First-principles data

compound	system	method	remark	energy of reaction of ½N2 with the oxygen vacancy of charge 0 to give a filled site of charge -1 (Fermi level at the bottom of the conduction band, negative if energetically favourable) [eV]	energy of reaction of ½N2 with the oxygen vacancy of charge +2 to give a filled site of charge -1 (Fermi level at the bottom of the conduction band, negative if energetically favourable) [eV]
nitrogen substituting for oxygen in amorphous indium gallium zinc oxide (In:Ga:Zn = 1:1:4)	on a threefold-coordinated O site with Ga (1.85, 1.85 Å) and Zn (1.92 Å) neighbors in the pristine host	HSE06 (relaxed in HSE06)	a learned potential made the glass; not checked against measurements, and a related check on crystals missed; one site in one model	-0.47	-0.80